Simulation summary

| crystal | symmetry | theory | CIELAB lightness L* | a* (CIELAB colour) | b* value | CIE 1976 a,b chroma |
|---|---|---|---|---|---|---|
| SrPdGa4 | Pmma | DFT (r2SCAN) | 84 | -1 | -2 | 2 |
| molybdenum phosphide | I41md, No. 109 | DFT (r2SCAN) | 76 | -1 | 0.00 | 1 |
| Zr3Ru | Immm | DFT (r2SCAN) | 80 | 0.00 | 3 | 3 |
| Sr2ScMg3Sn4 | P-4m2 | DFT (r2SCAN) | 74 | -1 | -2 | 2 |
| AlBiO6Sb | P-31c, No. 163 | DFT (r2SCAN) | 49 | -10 | -5 | 11 |
| Rh3Si2Y | Imma, No. 74 | DFT (r2SCAN) | 78 | -3 | 9 | 10 |
| YRuAsO | P4/nmm | DFT (r2SCAN) | 74 | -5 | 6 | 8 |
| Ca2In3Zn2 | Cmcm, No. 63 | DFT (r2SCAN) | 82 | -1 | -4 | 4 |
| KLiSe2 | I-42d | r²SCAN+rVV10 | 52 | 47 | 23 | 53 |
| Sc2SnZr | P4/mmm, No. 123 | DFT (r2SCAN) | 73 | -3 | -4 | 5 |
| HfCo2Cu | P4/mmm | DFT (r2SCAN) | 82 | 0.00 | 5 | 5 |
| Ba3Ga2Zn4 | C2/m, No. 12 | DFT (r2SCAN) | 76 | 6 | 16 | 18 |
| Au4Zn8Ga | Pmm2 | DFT (r2SCAN) | 88 | -1 | 6 | 6 |
| Mn5AuS8 | F-43m | DFT (r2SCAN) | 64 | 1 | -3 | 3 |
| CaCo2SiC | Cmcm | DFT (r2SCAN) | 77 | -3 | 3 | 4 |
| AgBr4Te | Cccm, No. 66 | r²SCAN+rVV10 | 70 | 5 | 14 | 15 |